First-principles data

orthorhombic HfFeKF7 (#63); PBE+U; a-axis lattice constant: 6.676 Å; unit-cell edge length b: 10.77 Å; lattice constant c: 8.256 Å
trigonal SnGa2Co6Mn3 (#164), uniaxial strain ε = -1.2% along [0001]; DFT (PBEsol); a-axis lattice constant: 4.055 Å; lattice constant c: 9.825 Å; calculated density: 9.218 g/cm³; average nearest-neighbor distance ⟨d_NN⟩: 2.405 Å; min. Mn–1NN distance: 2.380 Å; longest Mn bond length in the first coordination shell: 2.899 Å